tetragonal intermetallic ScPd₂Pt (space group P4/mmm) was studied in r²SCAN, where its stiffness coefficient c11 equals 245 GPa, its stiffness coefficient c12 equals 152 GPa, its stiffness coefficient c13 equals 141 GPa, its stiffness coefficient c33 equals 245 GPa, its stiffness coefficient c44 equals 98.4 GPa and its stiffness coefficient c66 equals 98.8 GPa.